First-principles data

As measured, KOH (P21/m) has a formation enthalpy of -102.02 kcal/mol (291 K). At the r2SCAN0 level, monoclinic KOH (space group P2_1/c, No. 14) shows an energy of formation of -1.4 eV/atom.

Measurements on Nb2C (phase not stated) find a formation enthalpy of -45.4 kcal/mol (298 K). At the r2SCANh level, Nb2C (space group Pnma) shows an energy of formation of -0.6 eV/atom.